First-principles data

AgAlNi (R3m); SevenNet-l3i5 (machine-learned potential); volume 15.3 A^3/atom
Fe3NiB2 (Fmm2), +2% biaxial strain in the (001) plane; r2SCAN meta-GGA; net magnetization 1.17 Bohr magnetons per atom